DFT-r2SCAN gives a neutral Ta-on-Nb antisite in TaNbCN (R3m) (28-atom cell, from the pure elements) a defect formation energy of 0.14 eV.
DFT-r2SCAN gives a neutral Sn interstitial in SnPtS3Se (Ima2) (24-atom cell, from the pure elements) (remark: doubtful) a defect formation energy of 0.59 eV.
SevenNet-l3i5 (machine-learned potential) gives a neutral Ta vacancy in TaNbVN3 (P3m1) (24-atom cell, from the pure elements) a defect formation energy of 2.53 eV.
DFT-PBE predicts that a neutral O vacancy (site 2 of 4) in lanthanum tantalate (Cmc2_1) (24-atom cell, from the pure elements) (remark: doubtful: it includes the strain energy of another functional's geometry) has a defect formation energy of 6.34 eV.
PET-OMat-S (machine-learned potential) predicts that a neutral Zr interstitial in ZrSSe (P63mc) (24-atom cell, from the pure elements) (remark: doubtful: it includes the strain energy of another functional's geometry) has a defect formation energy of -3.78 eV.
SevenNet-0 (machine-learned potential) gives a neutral Se vacancy in 2H-tungsten diselenide (24-atom cell, Se-rich) (remark: doubtful: it includes the strain energy of another functional's geometry) a defect formation energy of 2.79 eV.
PET-MAD-S 1.6 (machine-learned potential) gives a neutral Hf vacancy in rocksalt hafnium nitride (32-atom cell, N-rich) a defect formation energy of -2.18 eV.
DFT-r2SCAN predicts that a neutral Sn self-interstitial in SnGe2Sb6S3Te9 (Cm) (42-atom cell, from the pure elements) (remark: doubtful: it includes the strain energy of another functional's geometry) has a defect formation energy of 1.93 eV.
SevenNet-l3i5 (machine-learned potential) predicts that a neutral In self-interstitial in ordered In0.5Al0.5N (Cm) (36-atom cell, from the pure elements) has a defect formation energy of 6.43 eV.
DFT-r2SCAN predicts that a neutral Cr vacancy in a sheet of chromium silicon telluride (30-atom cell, from the pure elements) has a defect formation energy of 3.05 eV.
DFT-PBE gives neutral antisite Al on the Ga sublattice in GaAlBAs3 (P3m1) (24-atom cell, from the pure elements) a defect formation energy of -0.25 eV.
DFT-r2SCAN gives a neutral H vacancy (site 2 of 2) in NaH2As3O9 (P-1) (30-atom cell, from the pure elements) (remark: doubtful: it includes the strain energy of another functional's geometry) a defect formation energy of 3.32 eV.